At the PBEsol level, monoclinic ordered Ta₁.₅Nb₀.₅NiSi₂ (space group Cm) shows a density of states within about 0.4 eV of the Fermi level of 0.306 states/eV per atom, a shear modulus (Hill average) of 137.9 GPa, a Young's modulus (Hill average) of 344.0 GPa, a highest zone-centre vibration of the computed cell of 508.4 cm⁻¹, an energy of mixing from Nb2NiSi2 and Ta2NiSi2 in the Immm structure of -1.291 meV/atom and a Poisson's ratio (Hill average) of 0.247.